H-terminated Si(110) (one H per top Si atom) with 9.6 H per nm² replaced by Cl, removal of one surface atom as SiCl(g), 1.25 nm² cell
functional: RPBE//r²SCAN+rVV10
remark: not checked against measurements; an upper bound
removal energy (at the easiest site found, with any ligands taken from the surface): 3.28 eV

F-covered Cu(111) at a coverage of 18.2 F atoms/nm², starting from the clean surface, removal of one surface atom as CuF2(g), 0.66 nm² cell
functional: RPBE//r²SCAN+rVV10
remark: not checked against measurements; a rebuilt layer, which a real surface needn't reach; an upper bound
removal energy (at the easiest site found, with any ligands taken from the surface): 1.83 eV

O-covered Al(111) at a coverage of 4.8 O atoms/nm², starting from the clean surface, removal of one surface atom as Al(g), 0.83 nm² cell
functional: rev-vdW-DF2//r²SCAN+rVV10
remark: not checked against measurements; an upper bound
removal energy (at the easiest site found, with any ligands taken from the surface): 4.21 eV

initially bare Ru(0001), after adsorbing 11.9 Cl per nm², removal of one surface atom as RuCl4(g), 0.76 nm² cell
functional: r²SCAN+rVV10
remark: not checked against measurements; an upper bound
removal energy (at the easiest site found, with any ligands taken from the surface): 4.27 eV